First-principles data

| Formula | Symmetry | System | experiment | Method | Remark | Result |
|---|---|---|---|---|---|---|
| TaTiO4(1 1 0) surface | #109 | 9.5 Å film | - | r2SCAN meta-GGA | - | maximum atom-resolved spin moment 0.677 μ_B |
| Y2GdN3(11-20) surface | #164 | 6.9 Å film | - | DFT (PBEsol) | - | maximum atom-resolved spin moment 6.782 μ_B |
| TlMoCs2F6(1 1 0) surface | #225 | 6.8 Å film | - | DFT (PBE) | - | maximum atom-resolved spin moment 1.625 μ_B |
| Al4Se3S | #156 | Fe_Al (site 2 of 4), 1 in 16 | - | PBE+rVV10L+U | - | maximum atom-resolved spin moment 3.682 μ_B |
| TiZr2SiO8 | #119 | Nb_Zr (site 1 of 2), 1 in 6 | - | DFT (PBE) | - | maximum atom-resolved spin moment 0.601 μ_B |
| Ni2GeO4 | #227 | - | ordered moment 2.2 μB (cubic, for Ni, 4.2 K) | r²SCAN+rVV10 | - | maximum atom-resolved spin moment 1.653 μ_B |
| MnGeCl6 | #146 | - | - | rev-vdW-DF2 | - | maximum atom-resolved spin moment 4.369 μ_B |
| Mn2SSe | #166 | - | - | DFT (PBEsol) | - | maximum atom-resolved spin moment 3.906 μ_B |
| NiLiO2(1 0 0) surface | #12 | 9.6 Å film | - | DFT (PBE) | - | maximum atom-resolved spin moment 0.724 μ_B |
| CrF3 | #167 | Cr_i^×, 32-atom cell | - | r2SCAN meta-GGA | doubtful | maximum atom-resolved spin moment 3.357 μ_B |
| spherocobaltite (CoCO3) | - | - | - | DFT (PBE) | - | maximum atom-resolved spin moment 2.488 μ_B |
| schafarzikite-type NiSb2O4 | - | - | - | DFT-LDA | not the ground state | maximum atom-resolved spin moment 1.533 μ_B |
| VPbO3 | #99 | v_O^× (1-fold site), 30-atom cell | - | DFT (PBEsol) | doubtful | maximum atom-resolved spin moment 1.648 μ_B |
| Fe2Se3O9 | P63/m | - | - | PBE+U | not the ground state | maximum atom-resolved spin moment 4.205 μ_B |
| Mn2GaAl | Pmmm | (110) surface, 13.0 Å film | - | DFT (PBEsol) | - | maximum atom-resolved spin moment 2.964 μ_B |
| ZnCo2MnF8 | #6 | - | - | DFT (PBE) | - | maximum atom-resolved spin moment 4.478 μ_B; mixing energy relative to Co3ZnF8 and Mn3ZnF8 in the P2/m structure 2.443 meV atom⁻¹ |